Mg1 Y1 Zn4 [P6/mmm]; DFT-r2SCAN; ε2^inter(3 eV): 15; ε2^inter(5 eV): 7.9
B4 Rh4 Sr1 [P42/n]; DFT-r2SCAN; ε2^inter(0.5 eV): 16; ε2^inter(0.75 eV): 15; ε2^inter(1 eV): 22; ε2^inter(1.25 eV): 24; ε2^inter(1.5 eV): 19; ε2^inter(2 eV): 19
Ag12 Au3 Ga1 [P4/mmm]; DFT-r2SCAN; ε2^inter(0.5 eV): 103; ε2^inter(0.75 eV): 36; ε2^inter(1 eV): 16; ε2^inter(1.25 eV): 10; ε2^inter(1.5 eV): 6.4; ε2^inter(2 eV): 4.2
Cu1 Ge2 Mg3 Y3 [P-62m]; DFT-r2SCAN; ε2^inter(3 eV): 12; ε2^inter(5 eV): 6.8
Ga4 Ta2 Y1 [I4/mmm]; DFT-r2SCAN; ε2^inter(3 eV): 20; ε2^inter(5 eV): 11
SrHf2S4 [Cmcm]; DFT-r2SCAN; ε2^inter(0.5 eV): 28; ε2^inter(0.75 eV): 16; ε2^inter(1 eV): 6.0; ε2^inter(1.25 eV): 4.5; ε2^inter(1.5 eV): 3.4; ε2^inter(2 eV): 3.9
In1 Rh2 Ti2 [P4/mbm]; DFT-r2SCAN; ε2^inter(3 eV): 18; ε2^inter(5 eV): 12
Co2 Ga1 Mo1 [Fm-3m]; DFT-r2SCAN; ε2^inter(0.5 eV): 8.5; ε2^inter(0.75 eV): 10; ε2^inter(1 eV): 13; ε2^inter(1.25 eV): 11; ε2^inter(1.5 eV): 13; ε2^inter(2 eV): 41
Al9 Pd3 Y1 [R32]; DFT-r2SCAN; ε2^inter(0.5 eV): 27; ε2^inter(0.75 eV): 17; ε2^inter(1 eV): 18; ε2^inter(1.25 eV): 18; ε2^inter(1.5 eV): 22; ε2^inter(2 eV): 21
In3 Sc2 Sr1 [P4/mmm]; DFT-r2SCAN; ε2^inter(0.5 eV): 20; ε2^inter(0.75 eV): 57; ε2^inter(1 eV): 38; ε2^inter(1.25 eV): 32; ε2^inter(1.5 eV): 21; ε2^inter(2 eV): 20
La1 Pt1 Si3 [I4mm]; DFT-r2SCAN; ε2^inter(3 eV): 20; ε2^inter(5 eV): 8.6
NbNi2B2 [I4/mmm]; DFT-r2SCAN; ε2^inter(0.5 eV): 70; ε2^inter(0.75 eV): 41; ε2^inter(1 eV): 28; ε2^inter(1.25 eV): 23; ε2^inter(1.5 eV): 22; ε2^inter(2 eV): 21
Y2ScRuGa3Ge2 [Amm2]; DFT-r2SCAN; ε2^inter(0.5 eV): 16; ε2^inter(0.75 eV): 17; ε2^inter(1 eV): 20; ε2^inter(1.25 eV): 19; ε2^inter(1.5 eV): 21; ε2^inter(2 eV): 18
Au4Sn2GeBi [I4/mmm]; DFT-r2SCAN; ε2^inter(3 eV): 5.7; ε2^inter(5 eV): 3.2
Co1 Si1 Zn2 [P63/mmc]; DFT-r2SCAN; ε2^inter(3 eV): 14; ε2^inter(5 eV): 11
B2 W1 [Pmmn]; DFT-r2SCAN; ε2^inter(0.5 eV): 23; ε2^inter(0.75 eV): 25; ε2^inter(1 eV): 24; ε2^inter(1.25 eV): 20; ε2^inter(1.5 eV): 20; ε2^inter(2 eV): 20
B1 Rh1 [Pnma]; DFT-r2SCAN; ε2^inter(3 eV): 21; ε2^inter(5 eV): 10
6H perovskite NaBa3Os2O9; DFT-r2SCAN; ε2^inter(3 eV): 3.0; ε2^inter(5 eV): 2.1
Au2 C2 Nb1 Ti3 [P3m1]; DFT-r2SCAN; ε2^inter(0.5 eV): 62; ε2^inter(0.75 eV): 69; ε2^inter(1 eV): 56; ε2^inter(1.25 eV): 32; ε2^inter(1.5 eV): 25; ε2^inter(2 eV): 15
Co1 Mn1 Ti2 [Fm-3m]; DFT-r2SCAN; ε2^inter(3 eV): 26; ε2^inter(5 eV): 10
Ga1 In1 Zn1 Zr1 [Pmmm]; DFT-r2SCAN; ε2^inter(0.5 eV): 6.8; ε2^inter(0.75 eV): 11; ε2^inter(1 eV): 12; ε2^inter(1.25 eV): 12; ε2^inter(1.5 eV): 13; ε2^inter(2 eV): 31
Bi1 O4 Re1 [Cmcm]; DFT-r2SCAN; ε2^inter(3 eV): 2.1; ε2^inter(5 eV): 5.2
Ni5 Pt3 [P4/mmm]; DFT-r2SCAN; ε2^inter(3 eV): 12; ε2^inter(5 eV): 5.5
Au1 Ni2 Rh1 [P4/mmm]; DFT-r2SCAN; ε2^inter(3 eV): 12; ε2^inter(5 eV): 5.0
Sc6Ge2PTe3 [C2/m]; DFT-r2SCAN; ε2^inter(3 eV): 11; ε2^inter(5 eV): 8.3
Sc6C2Sb3 [I4/mmm]; DFT-r2SCAN; ε2^inter(0.5 eV): 26; ε2^inter(0.75 eV): 18; ε2^inter(1 eV): 9.2; ε2^inter(1.25 eV): 9.1; ε2^inter(1.5 eV): 7.5; ε2^inter(2 eV): 11
As1 Ni9 V2 [P4/mmm]; DFT-r2SCAN; ε2^inter(0.5 eV): 70; ε2^inter(0.75 eV): 56; ε2^inter(1 eV): 60; ε2^inter(1.25 eV): 49; ε2^inter(1.5 eV): 50; ε2^inter(2 eV): 39
C1 Nd1 Rh3 [Pm-3m]; DFT-r2SCAN; ε2^inter(0.5 eV): 18; ε2^inter(0.75 eV): 22; ε2^inter(1 eV): 23; ε2^inter(1.25 eV): 22; ε2^inter(1.5 eV): 20; ε2^inter(2 eV): 21
BaPdO2 [P4/mmm]; DFT-r2SCAN; ε2^inter(0.5 eV): 0.41; ε2^inter(0.75 eV): 0.10; ε2^inter(1 eV): 0.27; ε2^inter(1.25 eV): 2.7; ε2^inter(1.5 eV): 3.5; ε2^inter(2 eV): 1.2
Ag4 Cu1 S2 [R-3m]; DFT-r2SCAN; ε2^inter(3 eV): 7.6; ε2^inter(5 eV): 8.8
Ag4 Ba3 Cu2 [C2/m]; DFT-r2SCAN; ε2^inter(0.5 eV): 27; ε2^inter(0.75 eV): 27; ε2^inter(1 eV): 17; ε2^inter(1.25 eV): 18; ε2^inter(1.5 eV): 23; ε2^inter(2 eV): 12
Bi8 Cu3 La4 [P-4m2]; r2SCAN+rVV10; ε2^inter(0.5 eV): 51; ε2^inter(0.75 eV): 27; ε2^inter(1 eV): 15; ε2^inter(1.25 eV): 11; ε2^inter(1.5 eV): 9.5; ε2^inter(2 eV): 14